Simulation summary

r2SCAN+U run on Ca2Fe(PO4)2·4H2O (space group P-1), (011) facet, CaH termination above 2 O, from the bulk band edges finished: electron affinity (EA) = -0.08 eV
r2SCAN+U run on NiSb3(PO4)6 (space group R3), (0001) surface, ending in Ni over 3 O, from the bulk band edges finished: electron affinity (EA) = 7.16 eV